{"compound": "MgS₂O₇", "space_group": "P1̄, No. 2", "method": "r2SCAN", "mean Bader atomic volume of magnesium [Å3]": 4.6, "mean Bader atomic volume of sulfur [Å3]": 3.6, "mean Bader atomic volume of oxygen [Å3]": 16.2}
{"compound": "GaPd₂Sm", "space_group": "Pnma, No. 62", "method": "r2SCAN", "mean Bader atomic volume of samarium [Å3]": 18.3, "mean Bader atomic volume of palladium [Å3]": 20.9, "mean Bader atomic volume of gallium [Å3]": 14.7}
{"compound": "SnCr₅S₈", "space_group": "Cm, No. 8", "method": "r2SCAN", "mean Bader atomic volume of chromium [Å3]": 9.6, "mean Bader atomic volume of tin [Å3]": 28.1, "mean Bader atomic volume of sulfur [Å3]": 23.0}
{"compound": "AgPtZr", "space_group": "I4mm, No. 107", "method": "r2SCAN", "mean Bader atomic volume of zirconium [Å3]": 13.1, "mean Bader atomic volume of platinum [Å3]": 22.6, "mean Bader atomic volume of silver [Å3]": 18.6}
{"compound": "GeH₄", "space_group": "P2₁2₁2₁, No. 19", "method": "r2SCAN+rVV10", "mean Bader atomic volume of germanium [Å3]": 17.7, "mean Bader atomic volume of hydrogen [Å3]": 11.6}
{"compound": "Sc2HfCu4Si4", "space_group": "Immm", "method": "r2SCAN", "mean Bader atomic volume of scandium [Å3]": 10.5, "mean Bader atomic volume of hafnium [Å3]": 14.8, "mean Bader atomic volume of copper [Å3]": 13.5, "mean Bader atomic volume of silicon [Å3]": 18.0}
{"compound": "In₃Pd₁₂Ta", "space_group": "P4/mmm, No. 123", "method": "r2SCAN", "mean Bader atomic volume of tantalum [Å3]": 12.8, "mean Bader atomic volume of palladium [Å3]": 16.3, "mean Bader atomic volume of indium [Å3]": 14.8}
{"compound": "Bi2Sn5S8", "space_group": "P-3m1", "method": "r2SCAN+rVV10", "mean Bader atomic volume of bismuth [Å3]": 22.8, "mean Bader atomic volume of tin [Å3]": 21.9, "mean Bader atomic volume of sulfur [Å3]": 27.2}
{"compound": "anti-Ruddlesden–Popper Ba₄As₂O", "method": "r2SCAN+rVV10", "mean Bader atomic volume of barium [Å3]": 28.6, "mean Bader atomic volume of arsenic [Å3]": 48.5, "mean Bader atomic volume of oxygen [Å3]": 15.7}
{"compound": "SnGa₂In", "space_group": "Pmmn, No. 59", "method": "r2SCAN", "mean Bader atomic volume of indium [Å3]": 24.6, "mean Bader atomic volume of gallium [Å3]": 20.3, "mean Bader atomic volume of tin [Å3]": 26.5}
{"compound": "MnAg₃Cl₇", "space_group": "Cm, No. 8", "method": "r2SCAN+U+rVV10", "mean Bader atomic volume of silver [Å3]": 19.4, "mean Bader atomic volume of manganese [Å3]": 9.6, "mean Bader atomic volume of chlorine [Å3]": 27.5}
{"compound": "InSc₆P₂Se₃", "space_group": "C2/m, No. 12", "method": "r2SCAN", "mean Bader atomic volume of scandium [Å3]": 11.4, "mean Bader atomic volume of indium [Å3]": 33.1, "mean Bader atomic volume of phosphorus [Å3]": 28.4, "mean Bader atomic volume of selenium [Å3]": 29.8}
{"compound": "C₁₀H₁₄CuN₂O₆Se", "space_group": "P1̄, No. 2", "method": "r2SCAN+rVV10", "mean Bader atomic volume of nitrogen [Å3]": 12.3, "mean Bader atomic volume of hydrogen [Å3]": 4.0, "mean Bader atomic volume of copper [Å3]": 10.9, "mean Bader atomic volume of carbon [Å3]": 10.1, "mean Bader atomic volume of oxygen [Å3]": 16.9, "mean Bader atomic volume of selenium [Å3]": 17.9}
{"compound": "BiZr₅", "space_group": "Cmmm, No. 65", "method": "r2SCAN", "mean Bader atomic volume of zirconium [Å3]": 21.5, "mean Bader atomic volume of bismuth [Å3]": 32.6}
{"compound": "MgSc₃N", "space_group": "C2/m, No. 12", "method": "r2SCAN", "mean Bader atomic volume of scandium [Å3]": 17.9, "mean Bader atomic volume of magnesium [Å3]": 26.0, "mean Bader atomic volume of nitrogen [Å3]": 15.5}
{"compound": "C₃₀H₂₈S₂", "space_group": "P1̄, No. 2", "method": "r2SCAN+rVV10", "mean Bader atomic volume of carbon [Å3]": 10.6, "mean Bader atomic volume of hydrogen [Å3]": 6.6, "mean Bader atomic volume of sulfur [Å3]": 24.7}